According to rVV10, zinc-blende gallium nitride (F-43m, #216) has a ρ of 5.786 g/cc, a mean NN distance of 1.983 angstrom, a length of lattice vector a of 4.581 angstrom and an average nearest-neighbor distance at the 3-coordinate Ga site of 1.983 angstrom. Experimentally, it has a density of 6.095 g/cm³ (zincblende) and a = 4.511 Å (cubic (c-GaN), 300 K).